Within DFT (r2SCAN), Pr₃Au₄Si₄ (space group Immm) is found to have a crystal density of 9.50 g/cm³, a formation energy with respect to competing phases of -24 meV atom⁻¹ and a total density of states (TDOS) at EF of 0.34 per eV per atom.
Within r²SCAN+rVV10, the (10-11) surface of Sr4CoO6 (space group R-3c) (no spin) is found to have a work function Φ of 4.8 eV.
the (010) β-Ga₂Se₃ surface was studied in band alignment in G0W0 (on r²SCAN's bands), where its ionisation energy of the most stable surface (G₀W₀) equals 6.49 eV and its depth of the G0W0 conduction band minimum below the vacuum level at the most stable surface equals 4.00 eV.
Pb2GeTeSe2 (space group P3m1) was studied in HSE06 with spin-orbit coupling where it matters, averaged at 300 K, over all directions, where its average hole effective mass (HSE06) equals 0.23 m₀.
Within DFT (r2SCAN), Ti15NbN16 (space group Im-3m) is found to have a magnetic moment per atom of 0.0 Bohr magnetons per atom.
Within DFT (r2SCAN), the (303̄2) Mg₆GaGe₂ surface (space group P6̄2m) is found to have a surface energy of 0.8 J m-2.
Within a hydrogen-like model (on r²SCAN's band mass), a silver self-interstitial (Agᵢ) in Ag₂MgGeO₄ (space group I4̄) (remark: a hydrogen-like estimate) is found to have a depth of the donor charge transition level from the CBM of 0.05 eV and a deepest defect transition level, from the nearer of the VBM and CBM of 0.05 eV.
Within DFT (r2SCAN), Ta₄MoFe (space group Cmmm) is found to have a theoretical energy gap of 0.0 eV.
Within hybrid DFT (HSE06), NaCuTe₂ (space group P2₁/c) is found to have a theoretical lowest direct bandgap of 1.01 eV and a theoretical band-gap energy (incl. SOC) of 0.62 eV.
AgGaTeS (space group Cc) was studied in r²SCAN+rVV10, where its crystal density equals 5.52 g/cm³, its formation energy with respect to competing phases equals 27 meV atom⁻¹ and its cohesive energy Ec equals 3.38 eV/atom.
Zn₈TeSe₇ (space group F4̄3m) was studied in hybrid DFT (HSE06), where its theoretical energy gap equals 2.2 eV.
the (201) ZrTi₃N₄ surface (space group Cmmm) was studied in r²SCAN+rVV10, where its surface energy equals 1.7 J m-2.
LiMg6CrO8 (space group P4/mmm) was studied in hybrid DFT (HSE06), where its magnetic moment per atom equals 0.0 Bohr magnetons per atom.
Sc8In7RhF48 (space group R-3) was studied in DFT (r2SCAN), where its crystal density equals 3.78 g/cm³, its formation energy with respect to competing phases equals 5 meV atom⁻¹ and its cohesive energy Ec equals 4.97 eV/atom.
Sc₁₆MnAl₄₇ (space group I4/mmm) was studied in DFT (r2SCAN), where its cell volume per atom equals 17 Å³ per atom.
the (101̄) Ba₁₇HgCr₁₂S₃₆ surface (space group P1) was studied in DFT (r2SCAN), where its surface energy equals 0.6 J m-2.
the (311̄) Zr₂V₂C₃ surface (space group C2/m) was studied in the study of adsorption in HSE06 (starting from r²SCAN's structures), where its HSE06 adsorption energy of H equals -1.27 eV.
the (001) NbMo₅ surface (space group Cmmm) was studied in RPBE (remark: on the NbMo2 side of (001), next to Mo and Nb, at a higher saddle than the lowest, with the bond at 1.18 Å), where its RPBE energy of the N₂ dissociation transition state relative to the gas-phase molecule and clean surface equals -0.187 eV.
SrLa₂Ta₂N₆ (space group I4/mmm) was studied in hybrid DFT (HSE06), where its theoretical energy gap equals 0.8 eV.
the (132) MgCd₄Se₅ surface (space group I4̄) was studied in r²SCAN+rVV10, where its surface energy equals 0.5 J m-2.
Y2AsO (space group R-3m) was studied in DFT (r2SCAN), where its G-modulus equals 59 GPa and its elastic modulus equals 149 GPa.
As measured, Ti3Pt (Pm-3n) has a band gap of 0 eV (A15, a metal, no gap). Within r²SCAN+rVV10, Ti3Pt (space group Pm-3n) is found to have a theoretical energy gap of 0.0 eV.
Within hybrid DFT (HSE06), MgMoN₂ (space group P6₃/mmc) is found to have a theoretical lowest direct bandgap of 2.38 eV and a theoretical band-gap energy (incl. SOC) of 1.26 eV.
The (10-10) surface of Sc3Bi2Se (space group P63/mmc) was studied in DFT (r2SCAN) (remark: on (10−10), with the saddle 0.71 eV below the gas), where its dissociative adsorption barrier of gas-phase NH₃ (r2SCAN) equals 0.00 eV.